Computed values

Li2BaTb2Sc2Te6 [R-3m] by DFT (r2SCAN) (remark: 4f levels left out) -> calculated band gap 0.00 eV
Ca2FeOsO6 [#33] by r2SCAN+U -> volume 11.4 Å³ per atom
Zr3TaN4 [#221] by DFT (r2SCAN) -> density 9.09 g/cm³, cohesive energy 7.21 eV/atom, states at Fermi level 0.358 per eV per atom
CaGeSe2 [#6] by G₀W₀@r2SCAN, before the exciton -> calculated band gap by G0W0, before the exciton 1.25 eV